DFT results

crystal	space group	case	method	calculated energy band gap [eV]	lab value
hafnium oxide (HfO₂)	P4₂/nmc	-	HSE06	6.34	HfO2 (phase not stated): band gap 5.5 eV (approximate)
Ag2HgGeS3Te	Cm	-	HISS	1.22	-
ordered LaP₀.₈As₀.₂	Immm	-	HISS+SOC	0.22	-
PbGeSn₄S₄TeSe	Cm	-	SCAN0	1.96	-
Sc₃GeS₂(001) surface	Immm	16.7 Å thin film	r2SCAN	0.00	-
Cu₃NiPt₂(001) surface	I4₁/amd	22.0 Å thin film	optPBE-vdW	0.00	-
BeOsSi	I4mm	(100) surface, 8.9 Å film	HSE06	0.00	-
Hf2Rh6C	Fm-3m	(111) surface, 9.2 Å film	HSE12	0.00	-
Sn₂Ti₂ZrS₁₀	C2/m	nanosheet, 1L	r2SCAN+D3(BJ)	0.91	-
MnCa₂Br₆	C2/m	-	PBEsol+SOC	1.88	-
cesium peroxide (CsO)	Cmce	-	HSE12s	3.32	-
ZrKSe₂F(010) surface	P2₁/m	3.8 Å thin film	HISS	3.23	-